First-principles data

DFT (r2SCAN) predicts that an Au$_{\mathrm{Cu}}$ center in Li$_2$CuRhO$_4$ (P2/m, no. 10) (1 out of 4) (remark: doubtful) has an average DOS within approximately ±0.4 eV of the Fermi level of 0.301 states/eV per atom and a cell spin magnetic moment of 4.111 Bohr magnetons. r2SCAN+SOC predicts that a Cd$_{\mathrm{Ga}}$ center in LaYGa$_2$ (P4/mmm, no. 123) (1 out of 16) has an average DOS within approximately ±0.4 eV of the Fermi level of 0.538 states/eV per atom. DFT (r2SCAN) predicts that a neutral Cu$_{\mathrm{Mg}}$ center (12-fold site) in Mg$_2$ScCu (P4mm, no. 99) (supercell of 32 atoms) has an average DOS within approximately ±0.4 eV of the Fermi level of 0.542 states/eV per atom. BEEF-vdW gives a neutral V$_{\mathrm{Ba}}$ center (site 2 of 3) in Ba$_5$LaO$_6$ (C2/m, no. 12) (supercell of 36 atoms) an average DOS within approximately ±0.4 eV of the Fermi level of 0.130 states/eV per atom. r2SCAN+SOC predicts that a Sn$_{\mathrm{Al}}$ center in Co$_2$AlSi$_2$ (P$\bar{3}$m1, no. 164) (1 out of 9) has an average DOS within approximately ±0.4 eV of the Fermi level of 0.310 states/eV per atom. HSEsol predicts that PtNi$_3$GeSi$_3$ (R3, no. 146) (remark: doubtful: the average over energy may be far from the value at the Fermi level itself, and can even change the other way) has an average DOS within approximately ±0.4 eV of the Fermi level of 0.264 states/eV per atom. r2SCAN+rVV10+SOC gives a Zr$_{\mathrm{Hf}}$ center (site 3 of 4) in ordered HfTa$_{0.25}$Nb$_{0.75}$N$_2$ (Pm, no. 6) (1 out of 8) an average DOS within approximately ±0.4 eV of the Fermi level of 0.254 states/eV per atom. r2SCAN+SOC gives an Al$_{\mathrm{Si}}$ center in CaPd$_2$GeSi (I4mm, no. 107) (1 out of 5) an average DOS within approximately ±0.4 eV of the Fermi level of 0.490 states/eV per atom. DFT (PBEsol) gives a Zn$_{\mathrm{Cd}}$ center in cadmium selenide (CdSe) (Fm$\bar{3}$m, no. 225) (1 out of 16) an average DOS within approximately ±0.4 eV of the Fermi level of 0.318 states/eV per atom. DFT (r2SCAN) predicts that an Au$_{\mathrm{Cu}}$ center (next to 2 Cu and 10 Pd) in Pd$_5$Cu$_3$ (Cmmm, no. 65) (1 out of 12) has an average DOS within approximately ±0.4 eV of the Fermi level of 0.867 states/eV per atom. DFT (PBEsol) gives Zn substituting for Pt in RhPtSi (F-43m) (1 in 8) an average DOS within approximately ±0.4 eV of the Fermi level of 0.270 states/eV per atom. DFT (PBEsol) gives CuSn$_2$SeS$_3$ (R$\bar{3}$m, no. 166) an average DOS within approximately ±0.4 eV of the Fermi level of 0.358 states/eV per atom. WC predicts that a Zn$_{\mathrm{Al}}$ center in CaCuAl (P31m, no. 157) (1 out of 9) has an average DOS within approximately ±0.4 eV of the Fermi level of 0.546 states/eV per atom. optB88-vdW gives a neutral Ta$_{\mathrm{Hf}}$ center (site 2 of 3) in Hf$_5$Ta$_2$C$_7$ (P$\bar{1}$, no. 2) (supercell of 28 atoms) an average DOS within approximately ±0.4 eV of the Fermi level of 0.226 states/eV per atom. DFT (r2SCAN) predicts that a Fe$_{\mathrm{Ir}}$ center in La$_2$IrPd (Fm$\bar{3}$m, no. 225) (1 out of 8) (remark: doubtful: the run may have ended in a false, metastable or unconverged electronic or spin state) has an average DOS within approximately ±0.4 eV of the Fermi level of 0.642 states/eV per atom, a near-E$_F$ spin polarization of -15.65 %, a cell spin magnetic moment of 1.265 Bohr magnetons and a largest local spin magnetic moment μ$_{spin}$ of 2.551 Bohr magnetons. MVS predicts that Y$_6$Si$_2$SbTe$_3$ (P$\bar{1}$, no. 2) has an average DOS within approximately ±0.4 eV of the Fermi level of 0.220 states/eV per atom.